Computed values

Calculations on CoNiSi₂ (Pmc2₁) (+3% isotropic strain within the (010) plane) with GGA-PBE yield a DOS within ~0.2 eV of EF of 0.365 states/eV per atom and a mean in-plane stress σ∥ (positive = tensile) of 8.351 GPa.